Simulation summary

Al substituting for Cd in CdO (space group Fm-3m) (1 in 16) was studied in DFT (r2SCAN), where its density of states within about 0.4 eV of the Fermi level equals 0.040 states/eV per atom.

Within DFT (PBEsol), ordered HgS0.5Te0.5 (space group R3m) is found to have a density of states within about 0.4 eV of the Fermi level of 0.106 states/eV per atom.

A neutral H interstitial in Li3Ag (space group Fm-3m) (32-atom cell) was studied in DFT (PBEsol), where its density of states within about 0.4 eV of the Fermi level equals 0.347 states/eV per atom.

Within DFT (PBEsol), NbGe2 (space group P6222) is found to have a density of states within about 0.4 eV of the Fermi level of 0.357 states/eV per atom.

Within DFT (PBEsol), Mo at the Hf position (next to 3 C and 3 N) in Hf2CN (space group R-3m) (under -0.5% of biaxial strain in the (0001) plane ({111} on the underlying cubic axes), 1 in 16) is found to have a density of states within about 0.4 eV of the Fermi level of 0.260 states/eV per atom.

As at the Se position (next to 3 Hf) in TaHfSe4 (space group P-6m2) (1 in 16) was studied in PBE+D3(BJ), where its density of states within about 0.4 eV of the Fermi level equals 0.534 states/eV per atom.

Within DFT (r2SCAN), H at the O position (next to 4 Co) in CaCo2O4 (space group Cmcm) (1 in 24) is found to have a density of states within about 0.4 eV of the Fermi level of 0.162 states/eV per atom.

A sheet of SbVTe3Se was studied in DFT (PBE), where its density of states within about 0.4 eV of the Fermi level equals 0.531 states/eV per atom, its spin polarisation near the Fermi level equals 39.17 % and its largest spin moment on one atom equals 1.162 μB.

Within DFT (PBEsol), TaSiC2 (space group R3m) is found to have a density of states within about 0.4 eV of the Fermi level of 0.341 states/eV per atom.

Within DFT (PBEsol), CoNi2B3 (space group Amm2) is found to have a density of states within about 0.4 eV of the Fermi level of 0.412 states/eV per atom.

Ca2Mg3Si (space group R-3m) was studied in DFT (PBE), where its density of states within about 0.4 eV of the Fermi level equals 0.622 states/eV per atom.

CrTaS4 (space group P-6m2) was studied in DFT (PBE), where its density of states within about 0.4 eV of the Fermi level equals 0.433 states/eV per atom.

TiZr2N3 (space group P-3m1) was studied in DFT (LDA), where its density of states within about 0.4 eV of the Fermi level equals 0.354 states/eV per atom.

Br at the Te position (next to 6 Ge) in Ge2SbGaTe5 (space group P3m1) (20% Br) was studied in rev-vdW-DF2 (remark: doubtful: the average over energy may be far from the value at the Fermi level itself, and can even change the other way), where its density of states within about 0.4 eV of the Fermi level equals 0.236 states/eV per atom.

TaNb3PN3 (space group Pm) was studied in revTPSS, where its density of states within about 0.4 eV of the Fermi level equals 0.146 states/eV per atom.

Within PW91, RhCoAl2 (space group P4/mmm) is found to have a density of states within about 0.4 eV of the Fermi level of 0.363 states/eV per atom, a spin polarisation near the Fermi level of 15.67 % and a largest spin moment on one atom of 0.278 μB.

Ti at the Hf position in HfNbC2 (space group Pmmm) (under +0.8% of biaxial strain in the (100) plane ({110} on the underlying cubic axes), 1 in 8) was studied in DFT (PBE), where its density of states within about 0.4 eV of the Fermi level equals 0.291 states/eV per atom.

Mg2CuAg3 (space group R-3m) was studied in WC, where its density of states within about 0.4 eV of the Fermi level equals 0.385 states/eV per atom.

Within DFT (PBEsol), Ga substituting for Si in Co3NiSi8 (space group Pm-3m) (1 in 16) is found to have a density of states within about 0.4 eV of the Fermi level of 0.326 states/eV per atom.

Cu at the Ni position (16-fold site) in ZrNi5 (space group F-43m) (1 in 20) was studied in DFT (r2SCAN) (remark: doubtful), where its density of states within about 0.4 eV of the Fermi level equals 0.871 states/eV per atom.

Cd at the Al position (next to 8 Al, 1 Nb, 1 Ta and 2 Ti) in TiTaNbAl9 (space group Fmm2) (1 in 27) was studied in revPBE, where its density of states within about 0.4 eV of the Fermi level equals 0.305 states/eV per atom.

Within optB88-vdW, Sn3Si5 (space group R3m) is found to have a density of states within about 0.4 eV of the Fermi level of 0.046 states/eV per atom.

Bi at the Hf position in WHfS2Se2 (space group P3m1) (1 in 4) was studied in DFT (LDA), where its density of states within about 0.4 eV of the Fermi level equals 0.228 states/eV per atom.

Within DFT (LDA), Bi substituting for Se (next to 3 Sn) in SnPtSe4 (space group P-3m1) (1 in 16) is found to have a density of states within about 0.4 eV of the Fermi level of 0.307 states/eV per atom.